## monoclinic In3GaP2Sb2 [#8], 3 GPa
r2SCAN meta-GGA results
volume: 27.3 Å³ per atom

## orthorhombic GeN [#58]
DFT-LDA results
volume: 14.1 Å³ per atom

## hexagonal Co3Si [#194], uniaxial strain ε = +1.2% along [0001]
DFT (PBEsol) results
volume: 10.2 Å³ per atom

## trigonal LaSc2Al3N6 [#156]
r2SCAN meta-GGA results
volume: 10.7 Å³ per atom

## monoclinic HfTaSe2Te2 [#10]
rev-vdW-DF2 results
volume: 26.5 Å³ per atom

## tetragonal CdCuOS [#129], (100)-plane biaxial strain: -1.5%
optB88-vdW results
volume: 16.2 Å³ per atom

## monoclinic Ag2Al2STe2Se [#5]
DFT (PBEsol) results
volume: 25.7 Å³ per atom

## orthorhombic Zr2TiGeO8 [#44]
HSE06 hybrid DFT results
volume: 11.3 Å³ per atom

## tetragonal Cs2BaSrBi2 [#115]
optB88-vdW results
volume: 53.8 Å³ per atom

## trigonal HfSn2O6 [#162]
DFT (PBEsol) results
volume: 12.1 Å³ per atom

## orthorhombic YNi4Sn [#65]
DFT (PBEsol) results
volume: 14.8 Å³ per atom

## tetragonal TiV3NiZn [#139]
DFT (PBEsol) results
volume: 13.0 Å³ per atom

## Mg3HfZr5N3 [Cm]
DFT (PBEsol) results
volume: 17.5 Å³ per atom

## tetragonal MgCu2SnTe4 [#111]
DFT (PBEsol) results
volume: 29.3 Å³ per atom

## monoclinic SbSeCl [#12], (100)-plane biaxial strain: +1%
r²SCAN+D3(BJ) results
volume: 27.8 Å³ per atom

## tetragonal CaAuZn2Si [#107], uniaxial strain ε = -2.4% along [100]
HSE06 hybrid DFT results
volume: 18.9 Å³ per atom